DFT results

* Sc-terminated ScSi(010) slab with P substituted at one Sc site 2.6 Å below the surface, axes c < a < b, P relaxes off the site: BEEF-vdW on rescaled rev-vdW-DF2 geometries (remark: the same calculation in rev-vdW-DF2 missed its lab check on pure metals) E_form(P_Sc) with respect to PH3(g) − 3/2 H2(g) and solid Sc 2.63 eV, ΔE_seg (this site minus the equivalent site at 4.8 Å depth) -0.16 eV
* Ga in place of one Al atom 1.1 Å below the Al-terminated Al3Ti(110) surface: r2SCAN+rVV10 on rescaled rev-vdW-DF2 geometries (remark: the same calculation in rev-vdW-DF2 missed its lab check on pure metals) E_form(Ga_Al) with respect to GaH3(g) − 3/2 H2(g) and solid Al -1.61 eV, ΔE_seg (this site minus the equivalent site at 4.0 Å depth) 0.02 eV